Simulation summary

compound  space group  system  theory  remark  result
(001) Ca2W2N5 surface  C2/m  11.4 Å film  optB88-vdW  -  density of states N(E) averaged over approximately EF ± 0.2 eV 0.275 states/eV per atom
(100) AgIn8 surface  I4/mmm  4.9 Å film  DFT (LDA)  doubtful  density of states N(E) averaged over approximately EF ± 0.2 eV 0.758 states/eV per atom
(10-11) Ru surface  -  4.1 Å film  DFT-HSE06  -  density of states N(E) averaged over approximately EF ± 0.2 eV 0.866 states/eV per atom
(110) HfPd2Au surface  P4/mmm  12.1 Å film  DFT-HSE06  -  density of states N(E) averaged over approximately EF ± 0.2 eV 0.328 states/eV per atom
(100) Pd5Zn2Al surface  I4/mmm  4.0 Å film  DFT-PBEsol  -  density of states N(E) averaged over approximately EF ± 0.2 eV 0.430 states/eV per atom
(111) fcc Co surface  -  6.0 Å film  PBEsol+SOC  -  density of states N(E) averaged over approximately EF ± 0.2 eV 1.219 states/eV per atom; largest atomic spin magnetic moment 1.672 μ_B; largest single-atom μ_orb (magnitude) 0.075 μ_B
(10-10) Nb4V2C3 surface  P31m  13.7 Å film  HISS  -  density of states N(E) averaged over approximately EF ± 0.2 eV 0.369 states/eV per atom
Sr3ZnIn  Cmcm  (001) surface, 8.5 Å film  r2SCAN+D3(BJ)-ATM+SOC  -  density of states N(E) averaged over approximately EF ± 0.2 eV 0.760 states/eV per atom
(11-20) Ru3Rh3Co surface  R3m  4.0 Å film  DFT-PBEsol  -  density of states N(E) averaged over approximately EF ± 0.2 eV 1.459 states/eV per atom; spin polarization P close to the Fermi level -3.23 %; largest atomic spin magnetic moment 1.932 μ_B
(101) Zr5Ag surface  P4/mmm  12.2 Å film  v2-sregTM  -  density of states N(E) averaged over approximately EF ± 0.2 eV 1.155 states/eV per atom
HfZrZn4  -  (100) film, about 8 Å thick ({11-20} on the underlying hexagonal axes), with Hg for the outermost Zn  optB88-vdW  -  density of states N(E) averaged over approximately EF ± 0.2 eV 0.778 states/eV per atom
(100) Pd5Ag7 surface  C2/m  19.3 Å film  DFT-r2SCAN  -  density of states N(E) averaged over approximately EF ± 0.2 eV 0.351 states/eV per atom
TaW3Mo4  Immm  -  r2SCAN+SOC  -  density of states N(E) averaged over approximately EF ± 0.2 eV 0.444 states/eV per atom
Be2Ru  P63/mmc  (10-10) surface, 11.2 Å film  MS-PBEl  -  density of states N(E) averaged over approximately EF ± 0.2 eV 0.671 states/eV per atom
Zr2AgIn  P4/mmm  -  HLE17  -  density of states N(E) averaged over approximately EF ± 0.2 eV 0.861 states/eV per atom; average vF 3.242 10⁵ m/s
(100) YNiAl2 surface  Cmmm  8.3 Å film  DFT-PBEsol  -  density of states N(E) averaged over approximately EF ± 0.2 eV 0.784 states/eV per atom
(11-20) Rh2Zn4GeSi surface  P-6m2  4.1 Å film  r2SCAN+SOC  -  density of states N(E) averaged over approximately EF ± 0.2 eV 0.604 states/eV per atom
(110) HfZr2TiN4 surface  P4mm  4.5 Å film  DFT-r2SCAN  -  density of states N(E) averaged over approximately EF ± 0.2 eV 0.487 states/eV per atom
(110) Ni3AuZn2 surface  P4/mmm  5.9 Å film  DFT-r2SCAN  -  density of states N(E) averaged over approximately EF ± 0.2 eV 0.588 states/eV per atom
La5GaSe4  I4/m  -  DFT-PBEsol  -  density of states N(E) averaged over approximately EF ± 0.2 eV 0.487 states/eV per atom; Voigt–Reuss–Hill shear modulus 35.66 GPa; Hill-averaged Young's modulus 91.48 GPa; second-order elastic constant C11 151.6 GPa; second-order elastic constant C12 39.20 GPa; second-order elastic constant C13 18.40 GPa
LaAu2Zn2  I4/mmm  -  DFT-r2SCAN  -  density of states N(E) averaged over approximately EF ± 0.2 eV 0.553 states/eV per atom
HfTaC2  P4/nmm  -  DFT-HSE06  -  density of states N(E) averaged over approximately EF ± 0.2 eV 0.213 states/eV per atom
(10-10) Mg2Si surface  P-62m  6.1 Å film  rev-vdW-DF2  doubtful  density of states N(E) averaged over approximately EF ± 0.2 eV 0.621 states/eV per atom
YHf2Rh3  P4/mmm  (110) surface, 9.1 Å film  DFT-PBEsol  -  density of states N(E) averaged over approximately EF ± 0.2 eV 0.595 states/eV per atom